DFT-r2SCAN predicts that the (001) surface of KNO2 (potassium nitrite) (space group P21/c, monoclinic) (13.4 Å film) has an electron affinity of 2.58 eV. r2SCAN+rVV10 predicts that the (110) surface of CuNb2Ti (space group P4mm, tetragonal) (9.2 Å film) has a surface energy of 2.37 J/m2. DFT-PBEsol predicts that the (11-20) surface of TaScN2 (space group P63/mmc, hexagonal) (7.6 Å film) has a surface energy of 3.20 J/m2. MACE-MPA-0 (machine-learned potential) gives VTaNa2Se4 (space group P-6m2, hexagonal) an elastic constant C44 of 29.42 GPa, a Poisson's ratio (Hill average) of 0.238, a longitudinal speed of sound in a polycrystal of 4.085 km/s, a transverse speed of sound in a polycrystal of 2.394 km/s and an elastic Debye temperature of 288.3 K. DFT-PBEsol gives a neutral Mo vacancy (V_Mo) (site 1 of 2) in a sheet of Mo2WSe6 (27-atom cell) a height between the outermost atoms of 3.493 Å, a mean outward shift of the defect site's first shell of neighbours of -0.089 Å and a largest shift of a host atom of 0.204 Å. r2SCAN+D3(BJ) gives Pd4Ag5 (space group I4/mmm) a formation energy of -0.07 eV/atom. DFT-HSE06 gives the (100) surface of EuFCl (space group P4/nmm, tetragonal) (8.0 Å film) a largest spin moment on one atom of 6.730 μB. DFT-PBEsol gives Mo at the Sc position (Mo_Sc) (13-fold site) in ZnSc3N (space group Imma, orthorhombic) (4.17% Mo) a lattice constant a of 6.146 Å, a lattice constant b of 8.595 Å, a lattice constant c of 6.126 Å, a mean distance from the doped site to its 2 nearest neighbours of 2.159 Å and a change in volume per atom of -0.956 %. SG4 predicts that SnAl3Zn4Ca2 (space group C222, orthorhombic) has a density of states within about 0.4 eV of the Fermi level of 0.264 states/eV per atom and an energy of mixing from CaZn2Al2 and CaZn2Sn2 in the I4/mmm structure of -7.120 meV/atom. DFT-HSE06 predicts that a neutral B vacancy (site 2 of 5) in Ga2AlB5N8 (space group Pm) (32-atom cell) has a calculated widest gap near the Fermi level of 2.706 eV, a calculated gap between filled and empty levels of 1.157 eV, a net spin moment of the cell of 1 μB and a largest spin moment on one atom of 0.493 μB. DFT-r2SCAN predicts that Pb substituting for Si in MnFe2Si (space group Fm-3m) (1 in 8) (remark: doubtful: the run may have ended in a false, metastable or unconverged electronic or spin state) has a lattice constant a of 5.698 Å, a mean distance from the doped site to its 8 nearest neighbours of 2.628 Å and a change in volume per atom of 8.365 %. AM05 gives neutral interstitial C (C_i) in Pd12W (space group Im-3, cubic) (26-atom cell) a density of states within about 0.4 eV of the Fermi level of 0.942 states/eV per atom. DFT-r2SCAN predicts that ZnPt5As (space group P4/mmm, tetragonal) has a lattice constant a of 3.922 Å and a lattice constant c of 7.128 Å. DFT-r2SCAN predicts that neutral interstitial B (B_i) in Rh6BaGe4 (space group P-6m2, hexagonal) (33-atom cell) has a largest shift of a host atom of 0.379 Å. evGW0@r2SCAN gives Zn substituting for Cd (next to 3 O) in Cd3O2S (space group Cc) (1 in 18) (remark: doubtful: the k-mesh, or the interpolation on it, may be too coarse) a calculated widest gap near the Fermi level of 0.391 eV and a calculated gap between filled and empty levels of 0.391 eV. DFT (LDA) predicts that the (001) surface of VBa2O4 (space group I4/mmm, tetragonal) (13.3 Å film) has a density of states within about 0.2 eV of the Fermi level of 0.413 states/eV per atom, a spin polarisation near the Fermi level of 81.46 % and a largest spin moment on one atom of 0.621 μB. r2SCAN+rVV10 gives Ga at the Al position (Ga_Al) in AlCo4Ti3 (space group P4/mmm, tetragonal) (1 in 4) a density of states within about 0.4 eV of the Fermi level of 0.397 states/eV per atom, a spin polarisation near the Fermi level of 82.03 %, a net spin moment of the cell of 11.79 μB and a largest spin moment on one atom of 1.187 μB. DFT-r2SCAN gives Mg at the Li position (Mg_Li) in AlPdZrLi (space group F-43m, cubic) (1 in 8) a substitution energy of 0.96 eV. DFT-r2SCAN predicts that the (11-20) surface of AlYCO (space group P63mc, hexagonal) (3.4 Å film) has an ionization potential of 3.60 eV. DFT-PBEsol predicts that the (11-20) surface of Sn2NiBa (space group R-3m, rhombohedral) (8.7 Å film) has a surface energy of 0.77 J/m2. DFT-HSE06 predicts that CuIr2La2 (space group Immm, orthorhombic) has a density of states within about 0.2 eV of the Fermi level of 0.437 states/eV per atom. DFT-HSE06 gives the (100) surface of Zn2AgBO4 (space group I-42m, tetragonal) (7.1 Å film) a calculated band gap of 2.13 eV. DFT-HSE06 gives the (010) surface of Ru5Cr (space group Cm, monoclinic) (4.0 Å film) a work function of 4.29 eV. DFT-HSE06 gives ordered Mg0.5Cd0.5S (space group Pmc21, orthorhombic) a volume of 24.0 Å³/atom.